Calculated properties

- Pb3CdS2Se2 (space group R-3m): PBEsol lowest ω_opt(Γ) (< 0 if imaginary) 41.14 cm^-1